First-principles data

MgCl₂/HfS₃ heterobilayer
functional: r²SCAN+rVV10 with HSE06 band edges
remark: this method failed a lab check: barrier for holes
valence-band edge of HfS₃ above that of MgCl₂: 2.63 eV

LaOBr on MoSTe
functional: r²SCAN+rVV10 with HSE06 band edges
remark: this method failed a lab check: barrier for holes
valence-band edge of MoSTe above that of LaOBr: 3.20 eV

SnS₂/antimonene heterobilayer
functional: r²SCAN+rVV10 with HSE06 band edges
remark: unreliable, as it has next to no gap; this method failed a lab check: barrier for holes
valence-band edge of antimonene above that of SnS₂: 2.43 eV

PtTeS on PtSSe
functional: r²SCAN+rVV10 with HSE06 band edges
remark: this method failed a lab check: barrier for holes
valence-band edge of PtSSe above that of PtTeS: 0.257 eV